Simulation summary

Task: estimate the r2SCAN on r2SCAN+rVV10 geometries result for a surface Mo atom (bonded to O and 10 Mo, and to 2 F of the adsorbate; 1.1 Å below the adsorbate-free surface's top heavy atom) beside intact adsorbed MoF6 on Mo(110), with half a layer of O in threefold hollows (2×1) (coverage 0.89 per nm²) (remark: partly dissociated, with a bond stretched by over 18%; at best metastable, as a reacted form is lower; a bond of the surface opens).
Answer: Mo Bader charge (ground state) 0.59 e and Mo Bader charge (core-hole state, incl. hole charge) 0.15 e

Q: What does DFT-r2SCAN give for Mo migration by the interstitial mechanism in NbC (Fm-3m)?
A: The Bader charge of Mo in the lowest-energy configuration is 0.76 e, the magnetic moment of the molybdenum atom in the minimum-energy configuration is 0.0 μB, the ground-state relaxation volume is 25.6 Å^3, the d_min(Mo-C) in the lowest-energy configuration is 1.98 angstrom and the d_min(Mo-Nb) in the lowest-energy configuration is 2.22 angstrom.

Q: What does DFT-r2SCAN give for fluorine at the sulfur position in molybdenite (molybdenum disulfide) (P6_3/mmc, no. 194) (2H polytype, at the measured lattice, charge +1, atom: Mo with 1 F at 2.21 Å and 5 S at 2.38 to 2.39 Å, 2.2 Å from the defect)?
A: The net Bader charge on Mo in the ground state is 1.31 e and the Δq_Bader(Mo) relative to the pristine bulk is 0.05 e.

Q: What does r2SCAN on r2SCAN+rVV10 geometries give for a Mo atom (bonded to 6 C) of intact adsorbed Mo(CO)6 on fluorinated monoclinic HfO2(-111) surface (18.3 F/nm²) (adsorbed at an areal density of 0.76/nm²) (remark: the surface is metastable, as it has a lower form; a bond of the surface opens)?
A: The Mo Bader charge (ground state) is 1.41 e, the Mo Bader charge (core-hole state, incl. hole charge) is 1.12 e and the Bader electrons gained by the adsorbate upon core-hole creation (overestimates the charge transfer) is 0.05.